DFT results

r2SCAN with HSE06 band edges run on Hf2Y2O5Se2 [I4/mmm], vacant yttrium site (Vac(Y)), in the growth that favours it most finished: defect formation energy of the +1 charge state for EF at the valence band edge = 2.14 eV, defect formation energy of the -2 charge state for EF at the valence band edge = 4.00 eV, defect formation energy of the -3 charge state for EF at the valence band edge = 4.88 eV
r2SCAN with HSE06 band edges run on ZnYAsO [P4/nmm], substitutional aluminum on the zinc site (Al(Zn)), in the growth that favours it most (remark: further charges may be stable) finished: defect formation energy of the +1 charge state for EF at the valence band edge = 0.91 eV, defect formation energy of the -1 charge state for EF at the valence band edge = 4.29 eV
r2SCAN with HSE06 band edges run on spinel Y2MgS4 [Fd-3m], Ni on Mg's site, in the growth that favours it most finished: defect formation energy of the +4 charge state for EF at the valence band edge = 0.65 eV, defect formation energy of the +3 charge state for EF at the valence band edge = 0.73 eV, defect formation energy of the +2 charge state for EF at the valence band edge = 1.32 eV, defect formation energy of the +1 charge state for EF at the valence band edge = 0.48 eV, defect formation energy of the 0 charge state for EF at the valence band edge = 1.00 eV, defect formation energy of the -1 charge state for EF at the valence band edge = 3.28 eV
r2SCAN with HSE06 band edges run on GaKH4 [Pnma], vacant hydrogen site (Vac(H)), site 8d at 0.08 0.02 0.82, in equilibrium with the phases into which the crystal would decompose (remark: further charges may be stable) finished: defect formation energy of the +1 charge state for EF at the valence band edge = -2.69 eV, defect formation energy of the 0 charge state for EF at the valence band edge = 1.18 eV, defect formation energy of the -1 charge state for EF at the valence band edge = 5.47 eV